DFT results

According to transition-state theory on r2SCAN+rVV10, the reaction N-H* + SiH3Cl → N-SiH3* + HCl on a-Si3N4 with an areal density of 4.3 per nm² for NH2 and 4.3 per nm² for NH (1.16 nm² cell, gas at 10 Pa) (remark: this method missed its lab check on sticking probabilities; its edge-sharing tetrahedra may be unusually reactive; one patch of a glass that a learned potential made; the adsorbed by-product has given its proton to another atom; the slab has a lower form) has a log10(k_rev/s⁻¹) at 250 °C of 5.5.
At the transition-state theory on HSE06-D3(BJ)//r2SCAN+rVV10 level, the reaction PH3 → PH2* + H* (with the H going to the surface's O) on amorphous Al2O3 surface bearing 7.2 OH groups per nm² (1.11 nm² cell, gas at 10 Pa) (remark: r2SCAN+rVV10 missed its lab check on sticking probabilities; one patch of a glass that a learned potential made; other bonds change too; the slab has a lower form) shows a log10(k_rev/s⁻¹) at 250 °C of 6.6.
At the transition-state theory on rev-vdW-DF2//r2SCAN+rVV10 level, the reaction Ru(C6H6)(chd) → Ru(C6H6)* + chd* (Ru(C6H6)(chd) = (benzene)(1,3-cyclohexadiene)ruthenium) on bare Mo(110) (1.12 nm² cell, gas at 10 Pa) (remark: this method missed its lab check on sticking probabilities; from a constrained structure, not a true saddle; with estimated vibrations) shows a log10(k_rev/s⁻¹) at 250 °C of 4.3.
According to transition-state theory on optB88-vdW//r2SCAN+rVV10, the reaction Mo(NtBu)2(NMe2)2 → Mo(NtBu)2(NMe2)* + NMe2* (Mo(NtBu)2(NMe2)2 = bis(tert-butylimido)bis(dimethylamido)molybdenum) at a full inhibitor layer of bis(dimethylamino)dimethylsilane (bound by SiMe2(NMe2)2 → SiC4H12N* + C2H6N*; 1.1 per nm²) on bare TiN(100) (1.78 nm² cell, gas at 10 Pa) (remark: not checked against measurements; a product has no bond to the surface, and might desorb; with estimated vibrations) has a log10(k_rev/s⁻¹) at 250 °C of 5.3.
According to transition-state theory on r2SCAN+rVV10, the reaction 2 SiC4H11O3* → SiC4H10O3* + C4H10 + SiH2O3* at a full inhibitor layer of butyltrihydroxysilane (bound by Si(nBu)(OH)3 → SiC4H11O3* + ½ H2; 5.4 per nm²) on clean (110) surface of tungsten (1.48 nm² cell) (remark: this method missed its lab check on layers' densities and losses; other bonds change too; the products may lie far above their lowest places) has a log10(k_rev/s⁻¹) at 250 °C of -10.3.
At the transition-state theory on ωB97M-V//r2SCAN+rVV10 level, the reaction aniline → aniline* (which only swaps a proton with the surface) on amorphous HfO2 with 6.7 OH per nm² (1.19 nm² cell, gas at 10 Pa) (remark: r2SCAN+rVV10 missed its lab check on sticking probabilities; one patch of a glass that a learned potential made; other bonds change too; the saddle may be that of another motion; the step only swaps a proton, and leaves the molecule whole; with estimated vibrations) shows a log10(k_rev/s⁻¹) at 250 °C of 1.3.
According to transition-state theory on optB88-vdW//r2SCAN+rVV10, the reaction O-H* + Ru(acac)3 → O-Ru(acac)2* + Hacac (Ru(acac)3 = tris(acetylacetonato)ruthenium) at a full inhibitor layer of acetic acid (bound by AcOH + OH* → C2H3O2* + H2O; 3.4 per nm²), less one molecule per cell, on amorphous SiO2 surface bearing 4.1 OH groups per nm² (1.45 nm² cell, gas at 10 Pa) (remark: not checked against measurements; from a constrained structure, not a true saddle; one patch of a glass that a learned potential made; the slab has a lower form; the top may be a constrained point on the way into the layer; with estimated vibrations) has a log10(k_rev/s⁻¹) at 250 °C of 4.4 and a log10 γ (γ = reaction probability per collision) at 250 °C of -11.2.
At the transition-state theory on rev-vdW-DF2//r2SCAN+rVV10 level, the reaction HfCp(NMe2)3 → C11H22HfN3* + H* (by C-H scission; HfCp(NMe2)3 = (cyclopentadienyl)tris(dimethylamido)hafnium) at a full inhibitor layer of pyrrole (bound by pyrrole → C4H4N* + ½ H2; 4.0 per nm²) on bare Cu(111) (1.48 nm² cell, gas at 10 Pa) (remark: not checked against measurements; a product has no bond to the surface, and might desorb; an unconfirmed saddle; the inhibitors move aside, over an unknown barrier; with estimated vibrations) shows a log10(k_rev/s⁻¹) at 250 °C of 7.0.
According to transition-state theory on rev-vdW-DF2//r2SCAN+rVV10, the reaction Hf(NMe2)4 → C8H23HfN4* + H* (by C-H scission; Hf(NMe2)4 = tetrakis(dimethylamido)hafnium) at a full inhibitor layer of 1,3-dimethylimidazol-2-ylidene (bound by IMe → C5H7N2* + ½ H2; 3.8 per nm²) on clean (0001) surface of ruthenium (1.57 nm² cell, gas at 10 Pa) (remark: not checked against measurements; a higher saddle may lie on the way; a product has no bond to the surface, and might desorb; with estimated vibrations) has a log10(k_rev/s⁻¹) at 250 °C of -3.8.
At the transition-state theory on r2SCAN+rVV10 level, the reaction [C4H9S]* + Ru(tmm)(CO)3 → [C4H9S]Ru(tmm)(CO)2* + CO (Ru(tmm)(CO)3 = tricarbonyl(trimethylenemethane)ruthenium) at a full inhibitor layer of butanethiol (bound by BuSH → C4H9S* + H*; 5.1 per nm²), less one molecule per cell, on clean C54-TiSi2(001) (1.57 nm² cell, gas at 10 Pa) (remark: not checked against measurements; a higher saddle may lie on the way; an unconfirmed saddle; other bonds change too; the slab has a lower form; with estimated vibrations) shows a log10(k_rev/s⁻¹) at 250 °C of 11.0.
At the transition-state theory on r2SCAN+rVV10 level, the reaction HfCl4 → HfCl3* + Cl* at a full inhibitor layer of (dimethylamino)trimethylsilane (bound by SiMe3(NMe2) + H* → SiC3H9* + C2H7N; 2.8 per nm²) on model native oxide of Cu: Cu2O(100), bridging OH coverage 5.6 per nm² (1.43 nm² cell, gas at 10 Pa) (remark: not checked against measurements; a product has no bond to the surface, and might desorb; a surface atom is drawn up, over an unknown barrier; with estimated vibrations) shows a log10(k_rev/s⁻¹) at 250 °C of -4.8.
At the transition-state theory on optB88-vdW//r2SCAN+rVV10 level, the reaction HfCpCl3 → Hf(C5H5)Cl2* + Cl* (HfCpCl3 = trichloro(cyclopentadienyl)hafnium) on hydroxylated m-ZrO2(-111) slab carrying 4.5 bridging OH per nm² (1.33 nm² cell, gas at 10 Pa) (remark: r2SCAN+rVV10 missed its lab check on sticking probabilities) shows a log10(k_rev/s⁻¹) at 250 °C of 3.8.